Calculated properties

crystal & symmetry & system & method & remark & result \\
\hline
rhombohedral Li$_4$CuCl$_5$ & R3m & neutral missing Cl atom (site 4 of 5), supercell size: 40 atoms & HISS & - & theoretical gap between filled and empty levels 1.207 eV; net spin moment of the cell 1 μB; largest spin moment on one atom 0.039 μB \\
triclinic Ag$_2$Mo$_2$O$_7$ & P$\bar{1}$ & Hg dopant on an Ag site (5-fold site), sublattice concentration 1/8 & r²SCAN & - & theoretical gap between filled and empty levels 0.000 eV \\
monoclinic HgZn$_2$Te$_3$ & Pm & Ga dopant on a Zn site (site 4 of 4), sublattice concentration 1/8 & MS-B86bl & - & theoretical gap between filled and empty levels 0.000 eV \\
monoclinic Nb$_3$Ni$_5$Sb$_5$ & C2 & Mn dopant on a Nb site (site 1 of 2), sublattice concentration 1/6 & GAM & doubtful: the moment doesn't fit the electron count, so bands are partly filled on this k-mesh & theoretical gap between filled and empty levels 0.000 eV \\
hexagonal W$_2$MoS$_4$Se$_2$ & P$\bar{6}$m2 & Bi dopant on a Mo site, sublattice concentration 1/4 & GGA-PBEsol & - & theoretical gap between filled and empty levels 0.000 eV \\
monoclinic Sn$_7$Si$_9$ & Cm & neutral Sn antisite on the Si site (site 2 of 9), supercell size: 48 atoms & GGA-PBEsol & - & theoretical gap between filled and empty levels 0.000 eV \\
rhombohedral In$_4$GaAl$_2$As$_7$ & R3m & neutral missing In atom (site 3 of 4), supercell size: 42 atoms & r2SCAN+D4 & doubtful: the moment doesn't fit the electron count, so bands are partly filled on this k-mesh & theoretical gap between filled and empty levels 0.000 eV \\
tetragonal FeGa$_3$ & P4$_2$/mnm & Pt dopant on a Fe site, sublattice concentration 1/8 & r²SCAN & doubtful & theoretical gap between filled and empty levels 0.000 eV; theoretical widest gap near the Fermi level 0.212 eV \\